Calculated properties

[WC] Sn₃PtO₈ (Immm, orthorhombic): energy of mixing from PtO2 and SnO2 in the Pnnm structure = 26.27 meV/atom